r²SCAN+rVV10 gives AgCeKTe4 (Pmmn, No. 59) an average net Bader charge per K atom of 0.79 e, an average net Bader charge per Ag atom of 0.13 e, an average net Bader charge per Ce atom of 1.65 e and an average net Bader charge per Te atom of -0.64 e.
r2SCAN predicts that Pt4BaGe (C2/m, No. 12) has an average net Bader charge per Ba atom of 1.35 e, an average net Bader charge per Pt atom of -0.50 e and an average net Bader charge per Ge atom of 0.67 e.
r2SCAN predicts that AgAc3SiS7 (P6_3, No. 173) has an average net Bader charge per Ag atom of 0.25 e, an average net Bader charge per Ac atom of 2.11 e, an average net Bader charge per Si atom of 2.71 e and an average net Bader charge per S atom of -1.33 e.
r2SCAN predicts that BiSnRh2Sr (P4/nmm, No. 129) has an average net Bader charge per Sr atom of 1.41 e, an average net Bader charge per Rh atom of -0.83 e, an average net Bader charge per Sn atom of 0.28 e and an average net Bader charge per Bi atom of -0.03 e.
r2SCAN predicts that AlTi4N2S (P-6m2) has an average net Bader charge per Al atom of -0.84 e, an average net Bader charge per Ti atom of 1.50 e, an average net Bader charge per N atom of -1.91 e and an average net Bader charge per S atom of -1.34 e.
r2SCAN gives NaCl-type NdN an average net Bader charge per Nd atom of 1.84 e and an average net Bader charge per N atom of -1.84 e.
r2SCAN gives MnW2Ti2 (I4/mmm, No. 139) an average net Bader charge per Ti atom of 1.13 e, an average net Bader charge per W atom of -0.69 e and an average net Bader charge per Mn atom of -0.87 e.
r2SCAN predicts that Y2In (P-62m) has an average net Bader charge per Y atom of 1.24 e and an average net Bader charge per In atom of -2.48 e.
r2SCAN gives Sn2In3Mg2 (P-1, No. 2) an average net Bader charge per Mg atom of 1.42 e, an average net Bader charge per In atom of -0.39 e and an average net Bader charge per Sn atom of -0.83 e.
r2SCAN predicts that Na2BO2(OH) (Pnma) has an average net Bader charge per Na atom of 0.88 e, an average net Bader charge per H atom of 0.62 e, an average net Bader charge per B atom of 2.40 e and an average net Bader charge per O atom of -1.59 e.
r²SCAN+U predicts that P2-NaCoO2 (P63/mmc) has an average net Bader charge per Na atom of 0.86 e, an average net Bader charge per Co atom of 1.47 e and an average net Bader charge per O atom of -1.17 e.
r2SCAN gives Y2Ag3SnSe6 (C2/m) an average net Bader charge per Ag atom of 0.42 e, an average net Bader charge per Y atom of 1.96 e, an average net Bader charge per Sn atom of 1.09 e and an average net Bader charge per Se atom of -1.05 e.